Computed values

Compound & Case & Method & Remark & Result \\
\hline
cubic BAs & P incorporated on the B sublattice (PB), q = +1, 1 unpaired spin, defect density 1e20 cm⁻³, without phonon-carrier scattering & r2SCAN + T-matrix and Boltzmann transport & this method missed its lab check on dopants that give free carriers; leaves out scattering by the defect's spin or reorientation; rough, as its electronic state depends on the k-points & mean inverse phonon lifetime at 1.5 THz from the defect mass difference alone 0.017 ns⁻¹; mean inverse phonon lifetime at 2 THz from the defect mass difference alone 0.057 ns⁻¹; mean inverse phonon lifetime at 3 THz from the defect mass difference alone 0.37 ns⁻¹; mean inverse phonon lifetime at 4 THz from the defect mass difference alone 2.0 ns⁻¹; mean inverse phonon lifetime at 6 THz from the defect mass difference alone 4.2 ns⁻¹; mean inverse phonon lifetime at 8 THz from the defect mass difference alone 1.1 ns⁻¹ \\
cubic diamond (C) & substitutional As dopant (AsC), charge +1, defect conc. 1E20 cm-3, w/o free-carrier scattering & r2SCAN + T-matrix and Boltzmann transport & this method missed its lab check on dopants that give free carriers & mean inverse phonon lifetime at 4 THz from the defect mass difference alone 1.6 ns⁻¹; mean inverse phonon lifetime at 6 THz from the defect mass difference alone 15 ns⁻¹; mean inverse phonon lifetime at 8 THz from the defect mass difference alone 150 ns⁻¹; mean inverse phonon lifetime at 12 THz from the defect mass difference alone 220 ns⁻¹; mean inverse phonon lifetime at 16 THz from the defect mass difference alone 73 ns⁻¹; mean inverse phonon lifetime at 24 THz from the defect mass difference alone 75 ns⁻¹ \\